formula, theory, remark, electron barrier [eV], hole barrier [eV]
Mg(0001) on top of BaF₂(111), r²SCAN+rVV10 with HSE06 band edges, this method failed a lab check: a barrier's change between two metals on one substrate, 1.85, 6.99
MgAg(100) on top of SrGeTeO₆(11-22), r²SCAN+rVV10 with HSE06 band edges, this method failed a lab check: a barrier's change between two metals on one substrate, 0.414, 4.83